r2SCAN run on TaNbW2S8 in P-6m2, substitutional antimony on the sulfur site (site 2 of 4), site fraction 1/24 finished: density of states within about 0.4 eV of the Fermi level = 0.493 states/eV per atom
HSE06 run on Y2Pd2Ga3 in C2/m, neutral palladium on the yttrium site, supercell size: 28 atoms finished: density of states within about 0.4 eV of the Fermi level = 0.393 states/eV per atom
r2SCAN-L run on A15 Cr finished: density of states within about 0.4 eV of the Fermi level = 0.820 states/eV per atom
HSE06 run on Zr2PtNi3Si4 in P-4m2 finished: density of states within about 0.4 eV of the Fermi level = 0.315 states/eV per atom
PBEsol run on K2IrBr6 in C2/m finished: density of states within about 0.4 eV of the Fermi level = 0.690 states/eV per atom, spin polarisation near the Fermi level = -18.49 %, largest spin moment on one atom = 0.423 μB
r2SCAN run on LaAuGe in P-6m2, substitutional zinc on the germanium site, site fraction 1/12 finished: density of states within about 0.4 eV of the Fermi level = 0.568 states/eV per atom
r2SCAN run on ScGe2 in P2_1/m finished: density of states within about 0.4 eV of the Fermi level = 0.390 states/eV per atom, shear modulus (Hill average) = 57.25 GPa, Young's modulus (Hill average) = 140.1 GPa, Poisson's ratio (Hill average) = 0.223, longitudinal speed of sound in a polycrystal = 5.302 km/s, transverse speed of sound in a polycrystal = 3.164 km/s
vdW-DF2 run on SrW4O12 in Im-3m, neutral C interstitial, 34-atom cell (remark: doubtful: the cell's symmetry or starting geometry may have kept it from a lower structure) finished: density of states within about 0.4 eV of the Fermi level = 0.357 states/eV per atom
PBEsol run on Hf3Rh2In3 in P31m, substitutional gallium on the indium site, site fraction 1/18 finished: density of states within about 0.4 eV of the Fermi level = 0.461 states/eV per atom
SG4 run on LaYPd5Ga2 in P4/mmm, substitutional lead on the gallium site, site fraction 1/8 finished: density of states within about 0.4 eV of the Fermi level = 0.487 states/eV per atom
PBEsol run on ZrTi5NbN7 in Cm, substitutional phosphorus on the nitrogen site (site 1 of 7), site fraction 1/21 finished: density of states within about 0.4 eV of the Fermi level = 0.420 states/eV per atom
PBEsol run on Ba2CaYTe4 in P2/m finished: density of states within about 0.4 eV of the Fermi level = 0.304 states/eV per atom
r2SCAN-L run on Zr2O in P-3m1, neutral O interstitial, 27-atom cell finished: density of states within about 0.4 eV of the Fermi level = 0.380 states/eV per atom
PBEsol run on TaNb5Al7 in R3m finished: density of states within about 0.4 eV of the Fermi level = 0.595 states/eV per atom, energy of mixing from Ta6Al7 and Nb6Al7 in the R-3m structure = 2.250 meV/atom
HSE06 run on In4Ga2N5As in P1, neutral N vacancy (site 4 of 5), 24-atom cell finished: density of states within about 0.4 eV of the Fermi level = 0.157 states/eV per atom
r2SCAN run on Hf3Ni2Si4 in C2/m, substitutional aluminum on the silicon site (3-fold site), site fraction 1/12 finished: density of states within about 0.4 eV of the Fermi level = 0.365 states/eV per atom